Calculated properties

zinc-blende GeSi in F-43m by r²SCAN+rVV10 => density 3.95 g/cm³, energy above competing phases 13 meV/atom, cohesive energy 4.43 eV/atom
Zn3O2S in Cmc21 by r²SCAN+rVV10 => density 5.21 g/cm³, energy above competing phases 42 meV/atom, cohesive energy 3.70 eV/atom
Cs3Ba2Mg3I13 in P63/m by r2SCAN meta-GGA => density 3.90 g/cm³, energy above competing phases 33 meV/atom, cohesive energy 2.94 eV/atom
Mg2HgO3 in R-3m by r²SCAN+rVV10 => density 7.06 g/cm³, energy above competing phases 22 meV/atom, cohesive energy 4.30 eV/atom
Ti3Si in I-4 by r2SCAN meta-GGA => density 4.38 g/cm³, energy above competing phases 23 meV/atom, cohesive energy 5.19 eV/atom, states at Fermi level 0.90 per eV per atom
Fe9BeAl17 in I4mm by r2SCAN meta-GGA => density 4.79 g/cm³, energy above competing phases 34 meV/atom, cohesive energy 4.18 eV/atom, states at Fermi level 0.26 per eV per atom
GaV2O5 in P-1 by r²SCAN+U => density 5.09 g/cm³, energy above competing phases 1 meV/atom
Cs2AuSn in I-42m by r2SCAN meta-GGA => density 4.62 g/cm³, energy above competing phases 53 meV/atom, cohesive energy 2.34 eV/atom
CaCoCrVSe6 in P-1 by r2SCAN meta-GGA => density 5.24 g/cm³, energy above competing phases 71 meV/atom, cohesive energy 3.97 eV/atom, states at Fermi level 0.09 per eV per atom
Cr3Ni3Pd in P63/mmc by r2SCAN meta-GGA => density 8.30 g/cm³, energy above competing phases 98 meV/atom, cohesive energy 4.02 eV/atom, states at Fermi level 1.18 per eV per atom
RuSiO5 in C2/m by r²SCAN+U => density 3.45 g/cm³, energy above competing phases 111 meV/atom
IrZnGa in C2/c by r²SCAN+rVV10 => density 13.13 g/cm³, energy above competing phases 5 meV/atom, cohesive energy 4.50 eV/atom, states at Fermi level 0.10 per eV per atom
SrW3 in P-3m1 by r2SCAN meta-GGA => density 9.86 g/cm³, energy above competing phases 54 meV/atom, cohesive energy 6.37 eV/atom, states at Fermi level 0.47 per eV per atom
La3MoO6 in C2/m by r2SCAN meta-GGA => density 5.96 g/cm³, energy above competing phases 67 meV/atom, cohesive energy 6.67 eV/atom
rutile-type iron dioxide by r2SCAN meta-GGA => density 4.94 g/cm³, cohesive energy 4.87 eV/atom
Zn3CoTaN4 in P-42m by r2SCAN meta-GGA => density 7.35 g/cm³, energy above competing phases 295 meV/atom, cohesive energy 4.21 eV/atom
Th4NiBC2 in Amm2 by r2SCAN meta-GGA => density 10.79 g/cm³, energy above competing phases 78 meV/atom, cohesive energy 6.59 eV/atom, states at Fermi level 0.70 per eV per atom
Ni4Bi2S in P-1 by r²SCAN+rVV10 => density 9.46 g/cm³, energy above competing phases 61 meV/atom, cohesive energy 4.09 eV/atom, states at Fermi level 0.66 per eV per atom
La2Er2Mg2InAl in Fmm2 by r2SCAN meta-GGA => density 6.12 g/cm³, energy above competing phases 78 meV/atom, states at Fermi level 0.93 per eV per atom
Nb2VO7 in Cm by r²SCAN+U+rVV10 => density 4.37 g/cm³, energy above competing phases 31 meV/atom
alpha-mercuric chromate by r2SCAN meta-GGA => density 5.94 g/cm³, energy above competing phases 27 meV/atom, cohesive energy 3.83 eV/atom [experimental value: density 6.14 g/cm³]
YInHfTe5 in P1 by r²SCAN+rVV10 => density 6.16 g/cm³, energy above competing phases 45 meV/atom, cohesive energy 4.25 eV/atom, states at Fermi level 0.13 per eV per atom
Cu3AlP2 in Pmm2 by r²SCAN+rVV10 => density 5.05 g/cm³, energy above competing phases 34 meV/atom, cohesive energy 4.14 eV/atom, states at Fermi level 0.20 per eV per atom
BeW2CN2 in R3m by r2SCAN meta-GGA => density 12.23 g/cm³, cohesive energy 6.80 eV/atom, states at Fermi level 0.062 per eV per atom